We ran PBE+U on wurtzite nickel(II) oxide (on the lattice of ZnO) and found that its maximum local spin moment is 1.699 μ_B. Experimentally, unstrained NiO (phase not stated) has an ordered moment of 1.9 μB (for Ni, antiferromagnetic ordered phase).